First-principles data

HSE06 on r2SCAN geometries predicts that an O atom (bonded to 2 In and 1 Ga; 2.85 Å from the defect) at interstitial H (charge -1; as a hydroxyl; nearest metals Zn at 2.6 Å, In at 2.6 Å, In at 2.9 Å, In at 2.9 Å and In at 3.0 Å) in amorphous In-Ga-Zn oxide (In:Ga:Zn = 2:1:2) (remark: such values missed their lab check; a learned potential made the glass; it may ionize in a larger cell; metals trap two of the electrons, and in HSE06 such forms are almost never as stable as charge +1) has an oxygen-17 quadrupolar coupling C_Q of 4.80 MHz.
DFT-r2SCAN predicts that an O atom (bonded to 3 Ga; 3.20 Å from the defect) at interstitial H (charge +1; as a hydroxyl; nearest metals Zn at 2.4 Å, Ga at 2.6 Å, In at 2.7 Å, Ga at 2.9 Å and Ga at 3.3 Å) in amorphous In-Ga-Zn oxide (In:Ga:Zn = 1:4:1) (remark: such values missed their lab check; a learned potential made the glass) has an oxygen-17 quadrupolar coupling C_Q of 4.05 MHz and an electric field gradient asymmetry parameter of 0.53.
LAK on r2SCAN geometries gives an O atom (bonded to 1 In, 1 Ga and 1 Zn; 2.82 Å from the defect) at interstitial H (charge +1; as a hydroxyl; nearest metals Zn at 2.4 Å, In at 2.6 Å, In at 2.7 Å, In at 2.8 Å and In at 3.4 Å) in amorphous In-Ga-Zn-O (In:Ga:Zn = 3:1:1) (remark: such values missed their lab check; a learned potential made the glass) an oxygen-17 quadrupolar coupling C_Q of 4.68 MHz.
HSE06 on r2SCAN geometries predicts that an O atom (neighbours Ga at 1.87 Å (which has 4 O), Zn at 1.95 Å (4 O), Zn at 2.24 Å (5 O), In at 2.26 Å (6 O); 2.58 Å from the defect) at an O vacancy (charge +2; the missing O was bonded to 1 In, 1 Ga and 2 Zn; nearest metals Zn at 2.2 Å, Zn at 2.4 Å, Ga at 2.5 Å, In at 2.6 Å and Ga at 3.5 Å) in amorphous InGaZnO4 (remark: such values missed their lab check; a learned potential made the glass) has an oxygen-17 quadrupolar coupling C_Q of -1.75 MHz and an electric field gradient asymmetry parameter of 0.60.
LAK on r2SCAN geometries predicts that an O atom (bonded to 3 In; to 4 In without the defect; 3.30 Å from the defect) at an O vacancy (charge +2; the missing O was bonded to 2 In and 1 Zn; nearest metals Zn at 2.1 Å, In at 2.5 Å, In at 2.5 Å, Zn at 2.6 Å and In at 3.4 Å) in amorphous oxide of In and Zn in the atomic ratio 5:1 (remark: such values missed their lab check; a learned potential made the glass) has an oxygen-17 quadrupolar coupling C_Q of 5.43 MHz.
r2SCAN with semicore states gives an O atom (bonded to 2 In and 1 Ga at 1.83 to 2.21 Å) in amorphous oxide of In and Ga in the atomic ratio 1:1 (melt-quench model no. 8, without defects) (remark: such values missed their lab check; a learned potential made the glass) an oxygen-17 quadrupolar coupling C_Q of 4.48 MHz.
LAK on r2SCAN geometries predicts that an O atom (bonded to 1 In, 2 Ga and 1 Zn; 2.61 Å from the defect) at an O vacancy holding one H (charge +1; as H on metal; the missing O was bonded to 2 In, 1 Ga and 1 Zn; nearest metals Ga at 2.1 Å, In at 2.2 Å, Zn at 2.3 Å, In at 2.9 Å and Ga at 3.5 Å) in amorphous In-Ga-Zn-O (In:Ga:Zn = 2:3:1) (remark: such values missed their lab check; a learned potential made the glass) has an oxygen-17 quadrupolar coupling C_Q of -2.55 MHz.
DFT-r2SCAN gives an O atom (bonded to 2 In and 1 Zn; 3.32 Å from the defect) at an O vacancy holding one H (charge +1; as H on metal; the missing O was bonded to 2 In and 1 Ga; nearest metals Ga at 1.9 Å, In at 2.3 Å, In at 2.3 Å, Zn at 3.0 Å and In at 3.7 Å) in amorphous In-Ga-Zn-O (In:Ga:Zn = 1:2:1) (remark: such values missed their lab check; a learned potential made the glass) an oxygen-17 quadrupolar coupling C_Q of -4.87 MHz and an electric field gradient asymmetry parameter of 0.46.